First-principles data

compound, space group, experiment, theory, remark, result
monoclinic In8Ga3Bi2, C2/m, -, DFT-r2SCAN, -, 4p-projected electron count per Ga site in the occupied bands 1.9; band center ε_4p − EF of occupied Ga states -3.60 eV; 6s-projected electron count per Bi site in the occupied bands 1.8; band center ε_6s − EF of occupied Bi states -10.61 eV; 6p-projected electron count per Bi site in the occupied bands 3.1; band center ε_6p − EF of occupied Bi states -2.68 eV
monoclinic CaAgScTe3, P21/m, -, r2SCAN+rVV10, -, bulk-to-shear modulus ratio 2.32; longitudinal speed of sound 3.48 km/s; transverse acoustic velocity 1.82 km/s; average sound velocity 2.04 km/s; ΘD 201 K; minimum lattice thermal conductivity κ_min 0.43 W m⁻¹ K⁻¹
pseudowollastonite (calcium metasilicate), C2/c, "CaSiO3 (perovskite, Pm-3m): bulk modulus 246 GPa (third-order Birch-Murnaghan fit, X-ray diffraction compression)", DFT-r2SCAN, -, linear pressure coefficient of Eg 34.5 meV/GPa; calculated volumetric deformation potential of the energy gap -3.01 eV; calculated derivative of the smallest direct gap with respect to ln V -3.01 eV; modulus of hydrostatic compression 87.4 GPa
Zr2NbZn, P4/mmm, -, DFT-r2SCAN, -, imaginary part of the interband dielectric function at 3 eV 17; imaginary part of the interband dielectric function at 5 eV 11
orthorhombic CsRb2InSb2, Ibam, -, r2SCAN+rVV10, -, average net Bader charge per Cs atom 0.67 e; average net Bader charge per Rb atom 0.74 e; average net Bader charge per In atom 0.38 e; average net Bader charge per Sb atom -1.27 e
trigonal TlFeNpO6, P-31c, -, DFT-r2SCAN, -, atomic volume 13.0 A^3/atom
tetragonal NiIr4Ga5, P4/mmm, -, DFT-r2SCAN, "metallic, and in good metals electrons carry most of the heat", bulk-to-shear modulus ratio 4.47; longitudinal speed of sound 4.53 km/s; transverse acoustic velocity 1.88 km/s; average sound velocity 2.13 km/s; ΘD 266 K; minimum lattice thermal conductivity κ_min 0.81 W m⁻¹ K⁻¹
Ba3CaPa2N6, C2/m, -, DFT-r2SCAN, -, average net Bader charge per Ba atom 1.33 e; average net Bader charge per Ca atom 1.48 e; average net Bader charge per Pa atom 2.49 e; average net Bader charge per N atom -1.74 e